bare Ru(0001), reaction Hf(OtBu)4 → C16H35HfO4* + H* (by C-H scission; Hf(OtBu)4 = tetrakis(tert-butoxo)hafnium), 1.57 nm² cell by RPBE//r2SCAN+rVV10 (remark: not checked against measurements) → adsorbed-product state energy with respect to the isolated reactants 2.12 eV
reaction CH2CCH* + O* → CH2CC* + OH* on the Mo(111) surface by r2SCAN+rVV10//rev-vdW-DF2 (remark: not checked against measurements) → reaction energy with each species adsorbed separately 0.24 eV